Computed values

We ran GGA-PBEsol on CsCl-type TaMo (remark: doubtful) and found that its mean Fermi speed is 8.113 10⁵ m/s.

We ran GGA-PBEsol on CsCl-type ScRu (remark: doubtful) and found that its mean Fermi speed is 5.147 10⁵ m/s.

When Pt2CuAl intermetallic in P4/mmm is calculated with r²SCAN (remark: doubtful), the mean Fermi speed is 6.235 10⁵ m/s.

We ran r²SCAN on D022 VAl3 (P = 3 GPa) and found that its mean Fermi speed is 2.270 10⁵ m/s.